{"compound": "bare Ru(0001)", "system": "surface Ru atom (bonded to 9 Ru, and to N and Hf of the adsorbate; 0.2 Å above the adsorbate-free surface's top heavy atom; one of 2 alike) beside intact adsorbed Hf(NEt2)4, coverage 0.63 per nm²", "method": "r²SCAN ΔSCF on r²SCAN+rVV10 geometries", "remark": "its lab check passed, but had no case like this", "Ru 3d5/2 BE (vs. E_F, one-point calibration to experiment) [eV]": 279.72, "binding energy offset of the ruthenium 3d5/2 photoemission peak from the substrate's own peak [eV]": -0.28, "initial-state part of BE(Ru 3d5/2) − BE(substrate Ru 3d5/2) [eV]": -0.28, "relaxation contribution to the Ru 3d5/2 chemical shift with respect to the substrate peak [eV]": 0.00}
{"compound": "clean Ti(0001)", "system": "Ru atom (in O2Ru; bonded to 2 O, and to 2 Ti of the surface) of reacted RuO4 (split into ORu (on Ti) and 3 × O (on Ti)), areal coverage of 0.84 per square nanometer", "method": "PBEsol ΔSCF on r²SCAN+rVV10 geometries", "remark": "its lab check passed, but had no case like this; its calibration, in a metal, may not carry over; other products may be lower; less sure for a transition metal in a compound", "Ru 3d5/2 BE (vs. E_F, one-point calibration to experiment) [eV]": 279.09}
{"compound": "clean Co(0001)", "system": "Ru atom (bonded to 6 C, and to 4 Co of the surface) of intact adsorbed RuCp2, areal coverage of 1.19 per square nanometer", "method": "RPBE ΔSCF on r²SCAN+rVV10 geometries", "remark": "its lab check passed, but had no case like this; partly dissociated, with a bond stretched by over 18%; its calibration, in a metal, may not carry over; at best metastable, as a reacted form is lower; about the mean of a spin-split line; less sure for a transition metal in a compound", "Ru 3d5/2 BE (vs. E_F, one-point calibration to experiment) [eV]": 279.66}